DFT results

formula & symmetry & system & theory & remark & result & experiment \\
\hline
HfZrNi$_2$Au & Cmmm, No. 65 & - & revTPSS & - & D(E) averaged from about 0.2 eV below to about 0.2 eV above E$_F$ 0.596 states/eV per atom & - \\
Mn$_2$Rh$_3$Sb & P$\bar{3}$m1, No. 164 & under biaxial strain of +3% in the (0001) plane, other dimensions fixed & mBEEF & - & D(E) averaged from about 0.2 eV below to about 0.2 eV above E$_F$ 0.308 states/eV per atom; spin polarization near the Fermi level 76.44 %; maximum local spin moment 4.108 μ_B & - \\
Y$_4$CGa$_2$ & I4/mmm, No. 139 & at the lattice parameters of Y$_4$CSn$_2$ & r²SCAN & - & D(E) averaged from about 0.2 eV below to about 0.2 eV above E$_F$ 0.718 states/eV per atom & - \\
PdAu$_4$Ag$_3$ & I4/mmm, No. 139 & under biaxial strain of +2.4% in the (001) plane, other dimensions fixed & r²SCAN & - & D(E) averaged from about 0.2 eV below to about 0.2 eV above E$_F$ 0.290 states/eV per atom; elastic strain energy 15.45 meV/atom; average in-plane stress (tensile positive) 5.622 GPa & - \\
CoNiCu2 & P-6m2 & - & HSE & - & D(E) averaged from about 0.2 eV below to about 0.2 eV above E$_F$ 0.263 states/eV per atom; spin polarization near the Fermi level -11.19 %; maximum local spin moment 2.129 μ_B & - \\
indium monobismuthide & P4/nmm, No. 129 & - & WC & doubtful & D(E) averaged from about 0.2 eV below to about 0.2 eV above E$_F$ 0.266 states/eV per atom; average v$_F$ 6.010 10⁵ m/s & - \\
VRh$_8$ & I4/mmm, No. 139 & - & HISS & - & D(E) averaged from about 0.2 eV below to about 0.2 eV above E$_F$ 0.650 states/eV per atom & - \\
GaAl2C & P63/mmc & - & r²SCAN & - & D(E) averaged from about 0.2 eV below to about 0.2 eV above E$_F$ 0.175 states/eV per atom; arithmetic mean of the Voigt and Reuss shear moduli 57.08 GPa; polycrystalline Young's modulus (Hill) 147.0 GPa; c$_{11}$ 270.8 GPa; c$_{12}$ 74.99 GPa; c$_{13}$ 25.07 GPa & - \\
CaInSn & P6$_3$/mmc, No. 194 & pressurized to 2 GPa & r²SCAN & - & D(E) averaged from about 0.2 eV below to about 0.2 eV above E$_F$ 0.306 states/eV per atom & - \\
ScNi$_4$Cu & F$\bar{4}$3m, No. 216 & - & HSE & - & D(E) averaged from about 0.2 eV below to about 0.2 eV above E$_F$ 0.374 states/eV per atom & - \\
HfPtCuIn & F$\bar{4}$3m, No. 216 & - & PBEsol+SOC & - & D(E) averaged from about 0.2 eV below to about 0.2 eV above E$_F$ 0.386 states/eV per atom; average v$_F$ 4.497 10⁵ m/s & - \\
MoAlO2 & R-3m & at 12 GPa & GGA-PBEsol & - & D(E) averaged from about 0.2 eV below to about 0.2 eV above E$_F$ 0.233 states/eV per atom; average v$_F$ 7.019 10⁵ m/s & - \\
Ti4O5 & I4/m & - & WC & - & D(E) averaged from about 0.2 eV below to about 0.2 eV above E$_F$ 0.439 states/eV per atom & - \\
MnTe & F-43m & -1.5% biaxial strain in the (111) plane & DFT-LDA & - & D(E) averaged from about 0.2 eV below to about 0.2 eV above E$_F$ 0.892 states/eV per atom; average v$_F$ 2.971 10⁵ m/s; spin polarization near the Fermi level -38.99 %; maximum local spin moment 3.904 μ_B; volumetric magnetocrystalline anisotropy K$_{mc}$ (positive for easy axis, negative for easy plane) 0.580 MJ/m³; M$_{orb}$ for the most magnetic atomic species 0.053 μ_B & unstrained MnTe (NiAs type, P63/mmc): ordered moment = 5 μB (for Mn) \\
tetragonal triuranium silicide & - & - & HSE & - & D(E) averaged from about 0.2 eV below to about 0.2 eV above E$_F$ 1.009 states/eV per atom; energy difference ΔE with respect to the Pm$\bar{3}$m phase -48.23 meV/atom & - \\
V$_5$Se$_2$S$_2$ & C2/m, No. 12 & +1.2% equibiaxial strain in (001) & HSE & - & D(E) averaged from about 0.2 eV below to about 0.2 eV above E$_F$ 0.414 states/eV per atom; elastic strain energy 3.747 meV/atom; average in-plane stress (tensile positive) 3.284 GPa & - \\
A15 Nb$_3$Si & - & - & rev-vdW-DF2 & - & D(E) averaged from about 0.2 eV below to about 0.2 eV above E$_F$ 1.363 states/eV per atom & - \\
In$_3$Ga$_2$Bi$_5$ & P4/mmm, No. 123 & - & SCAN+rVV10 & doubtful & D(E) averaged from about 0.2 eV below to about 0.2 eV above E$_F$ 0.479 states/eV per atom & - \\
ZnSnGePAs & P1, No. 1 & +2% equibiaxial strain in (001) & optB88-vdW & - & D(E) averaged from about 0.2 eV below to about 0.2 eV above E$_F$ 0.034 states/eV per atom & - \\
CoNi2Pd3 & R32 & - & rev-vdW-DF2 & - & D(E) averaged from about 0.2 eV below to about 0.2 eV above E$_F$ 1.454 states/eV per atom; spin polarization near the Fermi level -78.33 %; maximum local spin moment 1.990 μ_B & - \\
Mn$_2$Pt$_5$Co & P3m1, No. 156 & +1.5% equibiaxial strain in (0001) & MS0 & - & D(E) averaged from about 0.2 eV below to about 0.2 eV above E$_F$ 0.726 states/eV per atom; spin polarization near the Fermi level 33.41 %; maximum local spin moment 3.996 μ_B & - \\
Y2WMoSi2C & Cm & -1% uniaxial strain along [001] & HSE & - & D(E) averaged from about 0.2 eV below to about 0.2 eV above E$_F$ 0.147 states/eV per atom & - \\
Mg$_4$Au$_3$In & R$\bar{3}$m, No. 166 & - & r2SCAN+rVV10 & - & D(E) averaged from about 0.2 eV below to about 0.2 eV above E$_F$ 0.259 states/eV per atom & - \\
Ba$_2$Pt$_4$GeSb$_3$ & P$\bar{4}$m2, No. 115 & - & OFR2 & doubtful & D(E) averaged from about 0.2 eV below to about 0.2 eV above E$_F$ 0.561 states/eV per atom & - \\
Na2FeRuO6 & R-3 & - & GGA-PBEsol & - & D(E) averaged from about 0.2 eV below to about 0.2 eV above E$_F$ 0.578 states/eV per atom; spin polarization near the Fermi level -4.69 %; maximum local spin moment 2.185 μ_B & - \\
In$_3$BN$_2$P$_2$ & P3m1, No. 156 & pressurized to 3 GPa & TM & - & D(E) averaged from about 0.2 eV below to about 0.2 eV above E$_F$ 0.108 states/eV per atom & - \\
CeAg3As2 & P-3m1 & - & rMS-RPBEl & - & D(E) averaged from about 0.2 eV below to about 0.2 eV above E$_F$ 0.379 states/eV per atom; spin polarization near the Fermi level 94.57 %; maximum local spin moment 0.920 μ_B & - \\
Pt$_7$In & Fm$\bar{3}$m, No. 225 & - & HSE & doubtful & D(E) averaged from about 0.2 eV below to about 0.2 eV above E$_F$ 0.853 states/eV per atom & - \\
ZrTa$_4$Mo & Amm2, No. 38 & -3% equibiaxial strain in (010) & r²SCAN & - & D(E) averaged from about 0.2 eV below to about 0.2 eV above E$_F$ 1.255 states/eV per atom; elastic strain energy 23.64 meV/atom; average in-plane stress (tensile positive) -7.086 GPa & - \\
GaSe$_3$ & Cmcm, No. 63 & - & r2SCAN+D3(BJ) & - & D(E) averaged from about 0.2 eV below to about 0.2 eV above E$_F$ 0.348 states/eV per atom & - \\
VNbMoMn & P4$_2$/mmc, No. 131 & - & rVV10 & - & D(E) averaged from about 0.2 eV below to about 0.2 eV above E$_F$ 0.686 states/eV per atom & - \\
NbV4Ir & F-43m & on the lattice of NbV4Co & GGA-PBEsol & - & D(E) averaged from about 0.2 eV below to about 0.2 eV above E$_F$ 1.250 states/eV per atom & - \\